Calculated properties

* reaction Rh(EtCp)(cod)* + O* → Rh(cyclo[CH2CH2CHCHCH2CHCHCH])(EtCp)* + OH* on Rh(211) precovered with 7.9 O per nm², 1.78 nm² cell, cod: 1,5-cyclooctadiene: RPBE//rev-vdW-DF2 (remark: the layer rearranges into a higher form than its reference, and a lower one may exist) E_a relative to separately adsorbed reactants 2.57 eV
* the reaction CHCCCHO* + O* → CHCCCO* + OH* on Ir(100): r²SCAN+rVV10//rev-vdW-DF2 (remark: the same calculation in rev-vdW-DF2 missed its lab check) E_a relative to separately adsorbed reactants 1.38 eV
* elementary step TaBr5(ads) + Al(ads) → TaBr4(ads) + AlBr(ads) on Al-terminated Al3Ta(110) at a precoverage of 17.2 Al nm⁻², 1.4 nm² of surface per periodic cell: r²SCAN+rVV10//rev-vdW-DF2 (remark: the same calculation in rev-vdW-DF2 missed its lab check on clean surfaces' barriers; the saddle has no imaginary mode on a rigid slab) E_a relative to separately adsorbed reactants 0.08 eV
* the reaction ZrCpCl3* + AlH2* → ZrCpCl2* + AlH2Cl* on Al-terminated D023-ZrAl3(110): optB88-vdW//rev-vdW-DF2 (remark: the same calculation in rev-vdW-DF2 missed its lab check; the barrier may be too low, as DFT didn't follow the whole path) E_a relative to separately adsorbed reactants 0.26 eV
* the reaction Cu(acac)2* + H* → Cu(acac)* + Hacac* on Al/Cu-terminated η2-CuAl(001) (axes b < c < a), Hacac: acetylacetone (enol), acac: acetylacetonate: rev-vdW-DF2 (remark: this method missed its lab check; the path's real top is probably higher; only an estimate, as no saddle converged) E_a relative to separately adsorbed reactants 1.53 eV
* reaction Sc(MeCp)3* + H* → Sc(MeCp)2* + MeCpH* on Sc/Si-terminated ScSi(010) (axes c < a < b), MeCpH: 1-methylcyclopentadiene: rev-vdW-DF2 (remark: this method missed its lab check; an adsorbed state has a lower form, perhaps behind a barrier; the saddle is only one stage's, and another may be higher; DFT didn't follow the whole path) E_a relative to separately adsorbed reactants 1.11 eV
* reaction MoO2(acac)2* + O* → MoO2(acac)* + CH3C(O)2CHC(CH3)O* on Mo(321) precovered with 7.8 O per nm², 1.67 nm² cell, acac: acetylacetonate: r²SCAN+rVV10//rev-vdW-DF2 (remark: the same calculation in rev-vdW-DF2 missed its lab check on clean surfaces' barriers; the layer rearranges into a higher form than its reference, and a lower one may exist; only an estimate, as no saddle converged) E_a relative to separately adsorbed reactants 2.78 eV
* reaction Ru(acac)2(CO)2* + H* → Ru(acac)(CO)2* + Hacac* on Al/Ru-terminated RuAl(110), Hacac: acetylacetone (enol), acac: acetylacetonate: optB88-vdW//rev-vdW-DF2 (remark: the same calculation in rev-vdW-DF2 missed its lab check; the saddle is only one stage's, and another may be higher; DFT didn't follow the whole path) E_a relative to separately adsorbed reactants 2.12 eV